Simulation summary

compound, space group, system, theory, result
Nb10CoRh, "C2/m, No. 12", -, v2-sregTM, "near-Fermi-level density of states (DOS, window half-width ≈ 0.4 eV) 0.910 states/eV per atom"
Ti2WPd, "Immm, No. 71", -, PBEsol, "near-Fermi-level density of states (DOS, window half-width ≈ 0.4 eV) 0.567 states/eV per atom; highest Γ-point phonon frequency of the simulation cell 301.0 1/cm"
ZrTi5C6, "P-3m1, No. 164", -, PBEsol+SOC, "near-Fermi-level density of states (DOS, window half-width ≈ 0.4 eV) 0.168 states/eV per atom"
SrCaHg4, Cm, -, r²SCAN-L, "near-Fermi-level density of states (DOS, window half-width ≈ 0.4 eV) 0.555 states/eV per atom"
La4Pd3O8, I4/mmm, -0.8% biaxial strain in the (001) plane, r²SCAN, "near-Fermi-level density of states (DOS, window half-width ≈ 0.4 eV) 0.147 states/eV per atom; E_strained − E_unstrained 2.511 meV/atom; average in-plane normal stress (+ tensile, − compressive) -3.453 GPa"
Ge5Sn3C6, "Cm, No. 8", -, r²SCAN+rVV10, "near-Fermi-level density of states (DOS, window half-width ≈ 0.4 eV) 0.209 states/eV per atom"
SrCdCu4O6, Pmm2, -, PBEsol+D3(BJ), "near-Fermi-level density of states (DOS, window half-width ≈ 0.4 eV) 0.296 states/eV per atom"
HfCo2Ag, "P4/mmm, No. 123", -, MS-B86bl, "near-Fermi-level density of states (DOS, window half-width ≈ 0.4 eV) 0.402 states/eV per atom; spin polarization P close to the Fermi level -70.88 %; maximum local spin moment 0.719 μ_B"